First-principles data

* film of ScS(100) on LaNi2(100): r²SCAN+rVV10 work of separation 1.79 J/m^2, shortest nearest-neighbor distance across the interface 2.36 Å, work function of ScS minus that of LaNi2 -0.646 eV